Computed values

Calculations on K2Sn(SH)6 in R-3 with r²SCAN+rVV10 yield an electron density-of-states effective mass of 0.62 mₑ, an effective density of states for electrons at T = 300 K of 1.2e+19 cm⁻³, an energy difference between the first and second conduction bands of 2.23 eV, a hole mass of 2.3 mₑ, a DOS effective mass m*<sub>DOS</sub> (holes) of 5.7 mₑ and a 300 K effective density of valence-band states N<sub>V</sub> of 3.5e+20 cm⁻³.
With r²SCAN, we obtain for triclinic Ba<sub>2</sub>P<sub>2</sub>TeO<sub>9</sub> in P-1 an electron density-of-states effective mass of 2.7 mₑ, an effective density of states for electrons at T = 300 K of 1.1e+20 cm⁻³, an energy difference between the first and second conduction bands of 0.83 eV, a hole mass of 4.8 mₑ, a DOS effective mass m*<sub>DOS</sub> (holes) of 6.2 mₑ and a 300 K effective density of valence-band states N<sub>V</sub> of 3.9e+20 cm⁻³.
Calculations on tetragonal Sn<sub>2</sub>NiFeTa<sub>2</sub> in I-42d with r²SCAN yield an electron density-of-states effective mass of 1.3 mₑ, an effective density of states for electrons at T = 300 K of 3.8e+19 cm⁻³, an energy difference between the first and second conduction bands of 0.00 eV, a hole mass of 1.9 mₑ, a DOS effective mass m*<sub>DOS</sub> (holes) of 7.2 mₑ and a 300 K effective density of valence-band states N<sub>V</sub> of 4.8e+20 cm⁻³.
With r²SCAN+rVV10, we obtain for orthorhombic AgRb<sub>2</sub>AsS<sub>4</sub> in Fddd an electron density-of-states effective mass of 0.61 mₑ, an effective density of states for electrons at T = 300 K of 1.2e+19 cm⁻³, an energy difference between the first and second conduction bands of 0.64 eV, a hole mass of 2.0 mₑ, a DOS effective mass m*<sub>DOS</sub> (holes) of 3.3 mₑ and a 300 K effective density of valence-band states N<sub>V</sub> of 1.5e+20 cm⁻³.
With r²SCAN, we obtain for orthorhombic ZnSrOS in Cmcm an electron density-of-states effective mass of 0.61 mₑ, an effective density of states for electrons at T = 300 K of 1.2e+19 cm⁻³, an energy difference between the first and second conduction bands of 0.84 eV, a hole mass of 0.80 mₑ, a DOS effective mass m*<sub>DOS</sub> (holes) of 0.93 mₑ and a 300 K effective density of valence-band states N<sub>V</sub> of 2.3e+19 cm⁻³.
Calculations on Ba2HfMoO6 in I4/mmm with r²SCAN+U yield an electron density-of-states effective mass of 1.7 mₑ, an effective density of states for electrons at T = 300 K of 5.4e+19 cm⁻³, a separation between the lowest conduction band and the next one of the same spin of 0.88 eV, a hole mass of 4.7 mₑ, a DOS effective mass m*<sub>DOS</sub> (holes) of 10 mₑ and a 300 K effective density of valence-band states N<sub>V</sub> of 8.3e+20 cm⁻³.
Calculations on SrC<sub>2</sub>-II in C2/c with r²SCAN yield an electron density-of-states effective mass of 0.60 mₑ, an effective density of states for electrons at T = 300 K of 1.2e+19 cm⁻³, an energy difference between the first and second conduction bands of 3.03 eV, a hole mass of 4.1 mₑ, a DOS effective mass m*<sub>DOS</sub> (holes) of 7.8 mₑ and a 300 K effective density of valence-band states N<sub>V</sub> of 5.5e+20 cm⁻³.
Calculations on rhombohedral RhAgLi<sub>2</sub>Br<sub>6</sub> in R3 with r²SCAN yield an electron density-of-states effective mass of 5.1 mₑ, an effective density of states for electrons at T = 300 K of 2.9e+20 cm⁻³, an energy difference between the first and second conduction bands of 0.26 eV, a hole mass of 6.6 mₑ, a DOS effective mass m*<sub>DOS</sub> (holes) of 14 mₑ and a 300 K effective density of valence-band states N<sub>V</sub> of 1.4e+21 cm⁻³.
With r²SCAN+rVV10, we obtain for cubic BiCs<sub>3</sub>O<sub>3</sub> in P2<sub>1</sub>3 an electron density-of-states effective mass of 6.3 mₑ, an effective density of states for electrons at T = 300 K of 4e+20 cm⁻³, an energy difference between the first and second conduction bands of 0.00 eV, a hole mass of 9.9 mₑ, a DOS effective mass m*<sub>DOS</sub> (holes) of 15 mₑ and a 300 K effective density of valence-band states N<sub>V</sub> of 1.5e+21 cm⁻³.
With r²SCAN+rVV10, we obtain for orthorhombic TlBr<sub>2</sub>Cl in Pnna an electron density-of-states effective mass of 0.86 mₑ, an effective density of states for electrons at T = 300 K of 2e+19 cm⁻³, an energy difference between the first and second conduction bands of 0.00 eV, a hole mass of 3.9 mₑ, a DOS effective mass m*<sub>DOS</sub> (holes) of 5.2 mₑ and a 300 K effective density of valence-band states N<sub>V</sub> of 3e+20 cm⁻³.
Calculations on Co2(PO4)Cl in C2/c with r²SCAN+U yield an electron density-of-states effective mass of 16 mₑ, an effective density of states for electrons at T = 300 K of 1.7e+21 cm⁻³, a separation between the lowest conduction band and the next one of the same spin of 0.00 eV, a spin splitting between the conduction band edges of 0.06 eV, a hole mass of 5.3 mₑ and a DOS effective mass m*<sub>DOS</sub> (holes) of 3.2 mₑ.
With r²SCAN+rVV10, we obtain for triclinic C<sub>5</sub>H<sub>5</sub>BF<sub>3</sub>NO in P-1 an electron density-of-states effective mass of 4.2 mₑ, an effective density of states for electrons at T = 300 K of 2.1e+20 cm⁻³, an energy difference between the first and second conduction bands of 0.05 eV, a hole mass of 3.6 mₑ, a DOS effective mass m*<sub>DOS</sub> (holes) of 6.6 mₑ and a 300 K effective density of valence-band states N<sub>V</sub> of 4.2e+20 cm⁻³.
Calculations on cubic TaRhSr<sub>2</sub>O<sub>6</sub> in Fm-3m with r²SCAN yield an electron density-of-states effective mass of 4.0 mₑ, an effective density of states for electrons at T = 300 K of 2e+20 cm⁻³, an energy difference between the first and second conduction bands of 0.00 eV, a hole mass of 2.1 mₑ, a DOS effective mass m*<sub>DOS</sub> (holes) of 11 mₑ and a 300 K effective density of valence-band states N<sub>V</sub> of 9.8e+20 cm⁻³.
With r²SCAN, we obtain for K2NiF4-type Ca2GeO4 in I4/mmm an electron density-of-states effective mass of 0.46 mₑ, an effective density of states for electrons at T = 300 K of 7.7e+18 cm⁻³, an energy difference between the first and second conduction bands of 1.47 eV, a hole mass of 1.4 mₑ, a DOS effective mass m*<sub>DOS</sub> (holes) of 3.0 mₑ and a 300 K effective density of valence-band states N<sub>V</sub> of 1.3e+20 cm⁻³.
Calculations on K2MnCrCl6 in I4/m with r²SCAN+U+rVV10 yield an electron density-of-states effective mass of 3.4 mₑ, an effective density of states for electrons at T = 300 K of 1.5e+20 cm⁻³, a separation between the lowest conduction band and the next one of the same spin of 1.66 eV, a hole mass of 2.8 mₑ, a DOS effective mass m*<sub>DOS</sub> (holes) of 3.5 mₑ and a 300 K effective density of valence-band states N<sub>V</sub> of 1.7e+20 cm⁻³.
Calculations on monoclinic NdSO<sub>5</sub>H in P2<sub>1</sub>/c with r²SCAN yield an electron density-of-states effective mass of 2.5 mₑ, an effective density of states for electrons at T = 300 K of 1e+20 cm⁻³, an energy difference between the first and second conduction bands of 0.00 eV, a hole mass of 3.4 mₑ, a DOS effective mass m*<sub>DOS</sub> (holes) of 6.3 mₑ and a 300 K effective density of valence-band states N<sub>V</sub> of 4e+20 cm⁻³.
Calculations on monoclinic FeCoF<sub>4</sub> in P2<sub>1</sub>/c with r²SCAN+U yield an electron density-of-states effective mass of 36 mₑ, an effective density of states for electrons at T = 300 K of 5.4e+21 cm⁻³, a separation between the lowest conduction band and the next one of the same spin of 0.24 eV, a DOS effective mass m*<sub>DOS</sub> (holes) of 34 mₑ, a 300 K effective density of valence-band states N<sub>V</sub> of 5.1e+21 cm⁻³ and an energy separation to the next valence band of the same spin of 1.07 eV.
Calculations on tetragonal MnKRbF<sub>4</sub> in I4mm with r²SCAN+U yield an electron density-of-states effective mass of 0.52 mₑ, an effective density of states for electrons at T = 300 K of 9.5e+18 cm⁻³, a separation between the lowest conduction band and the next one of the same spin of 1.60 eV, a hole mass of 39 mₑ, a DOS effective mass m*<sub>DOS</sub> (holes) of 22 mₑ and a 300 K effective density of valence-band states N<sub>V</sub> of 2.6e+21 cm⁻³.
Calculations on rhombohedral ErDy<sub>3</sub>Na<sub>4</sub>Se<sub>8</sub> in R-3m with r²SCAN+rVV10 yield an electron density-of-states effective mass of 1.1 mₑ, an effective density of states for electrons at T = 300 K of 2.9e+19 cm⁻³, an energy difference between the first and second conduction bands of 0.01 eV, a hole mass of 0.74 mₑ, a DOS effective mass m*<sub>DOS</sub> (holes) of 1.4 mₑ and a 300 K effective density of valence-band states N<sub>V</sub> of 4.4e+19 cm⁻³.
With r²SCAN+U, we obtain for monoclinic V<sub>3</sub>Y<sub>2</sub>O<sub>9</sub> in P2<sub>1</sub> an electron density-of-states effective mass of 7.0 mₑ, an effective density of states for electrons at T = 300 K of 4.7e+20 cm⁻³, a separation between the lowest conduction band and the next one of the same spin of 0.00 eV, a spin splitting between the conduction band edges of 0.54 eV, a hole mass of 17 mₑ and a DOS effective mass m*<sub>DOS</sub> (holes) of 11 mₑ.
With r²SCAN, we obtain for orthorhombic Na₅CoH₈ (sodium cobalt hydride) in Cmmm, #65 an electron density-of-states effective mass of 0.90 mₑ, an effective density of states for electrons at T = 300 K of 2.1e+19 cm⁻³, an energy difference between the first and second conduction bands of 1.02 eV, a DOS effective mass m*<sub>DOS</sub> (holes) of 38 mₑ, a 300 K effective density of valence-band states N<sub>V</sub> of 5.8e+21 cm⁻³ and an energy separation between the two highest valence bands of 0.00 eV.
Calculations on triclinic Rb<sub>2</sub>In<sub>2</sub>B<sub>2</sub>P<sub>4</sub>O<sub>18</sub>H<sub>2</sub> in P-1 with r²SCAN yield an electron density-of-states effective mass of 0.61 mₑ, an effective density of states for electrons at T = 300 K of 1.2e+19 cm⁻³, an energy difference between the first and second conduction bands of 1.16 eV, a hole mass of 8.0 mₑ, a DOS effective mass m*<sub>DOS</sub> (holes) of 8.5 mₑ and a 300 K effective density of valence-band states N<sub>V</sub> of 6.2e+20 cm⁻³.
With r²SCAN, we obtain for tetragonal ordered PtSe<sub>0.5</sub>S<sub>0.5</sub> in P-4m2 an electron density-of-states effective mass of 0.83 mₑ, an effective density of states for electrons at T = 300 K of 1.9e+19 cm⁻³, an energy difference between the first and second conduction bands of 1.38 eV, a hole mass of 0.88 mₑ, a DOS effective mass m*<sub>DOS</sub> (holes) of 4.3 mₑ and a 300 K effective density of valence-band states N<sub>V</sub> of 2.2e+20 cm⁻³.
With r²SCAN+rVV10, we obtain for rhombohedral NpLi<sub>2</sub>NaI<sub>6</sub> in R3 an electron density-of-states effective mass of 20 mₑ, an effective density of states for electrons at T = 300 K of 2.3e+21 cm⁻³, a separation between the lowest conduction band and the next one of the same spin of 0.05 eV, a spin splitting between the conduction band edges of 0.81 eV, a hole mass of 7.9 mₑ and a DOS effective mass m*<sub>DOS</sub> (holes) of 4.0 mₑ.
Calculations on monoclinic Sr<sub>3</sub>Li<sub>4</sub>Ge<sub>2</sub>N<sub>6</sub> in C2/m with r²SCAN yield an electron density-of-states effective mass of 0.37 mₑ, an effective density of states for electrons at T = 300 K of 5.7e+18 cm⁻³, an energy difference between the first and second conduction bands of 1.04 eV, a hole mass of 1.1 mₑ, a DOS effective mass m*<sub>DOS</sub> (holes) of 2.8 mₑ and a 300 K effective density of valence-band states N<sub>V</sub> of 1.2e+20 cm⁻³.
With r²SCAN+rVV10, we obtain for tetragonal UBr₄F in I4/m, #87 an electron density-of-states effective mass of 17 mₑ, an effective density of states for electrons at T = 300 K of 1.7e+21 cm⁻³, a separation between the lowest conduction band and the next one of the same spin of 0.04 eV, a DOS effective mass m*<sub>DOS</sub> (holes) of 32 mₑ, a 300 K effective density of valence-band states N<sub>V</sub> of 4.6e+21 cm⁻³ and an energy separation to the next valence band of the same spin of 0.17 eV.
Calculations on monoclinic AuGeP in C2 with r²SCAN yield an electron density-of-states effective mass of 0.51 mₑ, an effective density of states for electrons at T = 300 K of 9.1e+18 cm⁻³, an energy difference between the first and second conduction bands of 1.25 eV, a hole mass of 0.25 mₑ, a DOS effective mass m*<sub>DOS</sub> (holes) of 1.1 mₑ and a 300 K effective density of valence-band states N<sub>V</sub> of 2.8e+19 cm⁻³.
Calculations on tetragonal ordered Cs₀.₅Rb₀.₅EuSb in P4mm, no. 99 with r²SCAN+rVV10 yield an electron density-of-states effective mass of 0.51 mₑ, an effective density of states for electrons at T = 300 K of 9.1e+18 cm⁻³, a separation between the lowest conduction band and the next one of the same spin of 0.23 eV, a spin splitting between the conduction band edges of 0.46 eV, a hole mass of 45 mₑ and a DOS effective mass m*<sub>DOS</sub> (holes) of 35 mₑ.
With r²SCAN+rVV10, we obtain for rhombohedral Tl<sub>2</sub>Cs<sub>3</sub>Cl<sub>9</sub> in R-3c an electron density-of-states effective mass of 0.67 mₑ, an effective density of states for electrons at T = 300 K of 1.4e+19 cm⁻³, an energy difference between the first and second conduction bands of 0.24 eV, a hole mass of 2.2 mₑ, a DOS effective mass m*<sub>DOS</sub> (holes) of 7.1 mₑ and a 300 K effective density of valence-band states N<sub>V</sub> of 4.8e+20 cm⁻³.
Calculations on rhombohedral ThRaSb<sub>2</sub> in R-3m with r²SCAN+rVV10 yield an electron density-of-states effective mass of 0.76 mₑ, an effective density of states for electrons at T = 300 K of 1.7e+19 cm⁻³, an energy difference between the first and second conduction bands of 1.58 eV, a hole mass of 0.46 mₑ, a DOS effective mass m*<sub>DOS</sub> (holes) of 0.79 mₑ and a 300 K effective density of valence-band states N<sub>V</sub> of 1.8e+19 cm⁻³.
With r²SCAN, we obtain for monoclinic SnLiNaO<sub>3</sub> in C2/m an electron density-of-states effective mass of 0.39 mₑ, an effective density of states for electrons at T = 300 K of 6.2e+18 cm⁻³, an energy difference between the first and second conduction bands of 3.55 eV, a hole mass of 5.9 mₑ, a DOS effective mass m*<sub>DOS</sub> (holes) of 18 mₑ and a 300 K effective density of valence-band states N<sub>V</sub> of 1.8e+21 cm⁻³.
Calculations on trigonal PuTlLiCl<sub>6</sub> in P-31c with r²SCAN+rVV10 yield an electron density-of-states effective mass of 11 mₑ, an effective density of states for electrons at T = 300 K of 9.6e+20 cm⁻³, a separation between the lowest conduction band and the next one of the same spin of 0.00 eV, a spin splitting between the conduction band edges of 1.06 eV, a hole mass of 2.6 mₑ and a DOS effective mass m*<sub>DOS</sub> (holes) of 2.9 mₑ.